First-principles data

With r2SCAN on r2SCAN+rVV10 geometries, we obtain for a surface Ti atom (bonded to 5 N, and to N of the adsorbate; 0.1 Å above the adsorbate-free surface's top heavy atom) beside intact adsorbed pyridine on pristine TiN (100) facet (coverage 0.86 per nm²) a net Bader charge of the titanium atom in the ground state of 1.94 e and a final-state Bader charge of Ti, including the core-hole charge of 1.56 e.